{"formula": "Cu2GaS4Zn", "sg": "I-42m, no. 121", "xc": "r2SCAN", "modulus of the zinc nuclear quadrupole coupling e²Qq/h [MHz]": 1.81, "highest-frequency Zn NQR line [MHz]": 0.544, "electric field gradient V_zz at Ga [×10²¹ V/m²]": -0.32, "asymmetry parameter of the electric field gradient at Ga": 0.00, "modulus of the gallium nuclear quadrupole coupling e²Qq/h [MHz]": 1.31, "highest-frequency Ga NQR line [MHz]": 0.654}